{"formula": "pristine W(110)", "case": "reaction MoCl5 → MoCl4* + Cl* at a full inhibitor layer of iodoethane (bound by EtI → C2H4* + I* + ½ H2; 2.7 per nm²), less one molecule per cell,, 1.48 nm² surface unit cell", "xc": "r2SCAN+rVV10", "remark": "an unconfirmed saddle; the inhibitors move aside, over an unknown barrier; the reference layer relaxed to a lower form", "reacting Mo-Cl distance at the transition state [Å]": 3.16, "reacting Mo-W distance at the transition state [Å]": 3.08, "reacting Cl-W distance at the transition state [Å]": 3.42}
{"formula": "pristine Mo(110)", "case": "reaction MoOCl4 → MoOCl3* + Cl* at a full inhibitor layer of bis(dimethylamino)dimethylsilane (bound by SiMe2(NMe2)2 → SiC6H17N2* + ½ H2; 2.0 per nm²), less one molecule per cell,, 1.54 nm² surface unit cell", "xc": "r2SCAN+rVV10", "shorter of the two reacting Mo-Cl distances at the TS [Å]": 2.53, "longer reacting Mo–Cl bond distance at the saddle point [Å]": 2.80, "reacting Mo-Mo distance at the TS [Å]": 2.60}
{"formula": "bare TiN(100) surface", "case": "reaction MoCl5 → MoCl4* + Cl* at a full inhibitor layer of ethanol (bound by EtOH → C2H5O* + ½ H2; 6.7 per nm²), 1.78 nm² surface unit cell", "xc": "r2SCAN+rVV10", "remark": "an unconfirmed saddle", "reacting Mo-Cl distance at the transition state [Å]": 2.79, "reacting Cl-Ti distance at the transition state [Å]": 2.47}
{"formula": "OH-terminated disordered RuO2 layer on Ru(0001) at 3.8 OH/nm², modelling native ruthenium oxide", "case": "reaction MoCl5 → MoCl4* + Cl* at a full inhibitor layer of (dimethylamino)trimethylsilane (bound by SiMe3(NMe2) + H* → SiC3H9* + C2H7N; 2.5 per nm²), less one molecule per cell,, 1.57 nm² surface unit cell", "xc": "r2SCAN+rVV10", "remark": "one patch of a glass that a learned potential made", "reacting Mo-Cl distance at the transition state [Å]": 3.27, "reacting Cl-Ru distance at the transition state [Å]": 2.28}
{"formula": "pristine Co(0001)", "case": "reaction MoO2Cl2 → MoO2Cl* + Cl* at a full inhibitor layer of acetic acid (bound by AcOH → C2H3O2* + ½ H2; 6.8 per nm²), less one molecule per cell,, 1.47 nm² surface unit cell", "xc": "r2SCAN+rVV10", "remark": "the inhibitors move aside, over an unknown barrier", "reacting Mo-Cl distance at the transition state [Å]": 2.74, "reacting Mo-Co distance at the transition state [Å]": 3.05, "reacting Cl-Co distance at the transition state [Å]": 2.44}
{"formula": "pristine Ru(0001)", "case": "reaction MoCl5 → MoCl4* + Cl* at a full inhibitor layer of acetylacetone (enol) (bound by Hacac → C5H7O2* + ½ H2; 2.5 per nm²), less one molecule per cell,, 1.57 nm² surface unit cell", "xc": "r2SCAN+rVV10", "reacting Mo-Cl distance at the transition state [Å]": 3.07, "reacting Cl-Ru distance at the transition state [Å]": 2.76}
{"formula": "bare C54-phase TiSi2(001)", "case": "reaction MoCl5 → MoCl4* + Cl* at a full inhibitor layer of butanal (bound by butanal → C4H7O* + H*; 3.8 per nm²), less one molecule per cell,, 1.57 nm² surface unit cell", "xc": "r2SCAN+rVV10", "remark": "an unconfirmed saddle; other bonds change too; the inhibitors move aside, over an unknown barrier; the slab has a lower form", "reacting Mo-Cl distance at the transition state [Å]": 3.05, "reacting Mo-Si distance at the transition state [Å]": 2.61, "reacting Cl-Ti distance at the transition state [Å]": 2.42}
{"formula": "bare Pt(111)", "case": "reaction MoO2Cl2 → MoO2Cl* + Cl* at a full inhibitor layer of aniline (bound by aniline → aniline*; 1.8 per nm²), 1.67 nm² cell", "xc": "r2SCAN+rVV10", "remark": "an unconfirmed saddle", "reacting Mo-Cl distance at the transition state [Å]": 3.26, "reacting Mo-Pt distance at the transition state [Å]": 2.46, "reacting Cl-Pt distance at the transition state [Å]": 2.36}
{"formula": "bare Cu(111)", "case": "reaction MoO2Cl2 → MoO2Cl* + Cl* at a full inhibitor layer of pyridine (bound by pyridine → C5H4N* + ½ H2; 4.7 per nm²), less one molecule per cell,, 1.48 nm² cell", "xc": "r2SCAN+rVV10", "remark": "the inhibitors move aside, over an unknown barrier", "reacting Mo-Cl distance at the transition state [Å]": 3.48, "reacting Cl-Cu distance at the transition state [Å]": 2.33, "reacting Mo-Cu distance at the transition state [Å]": 2.48}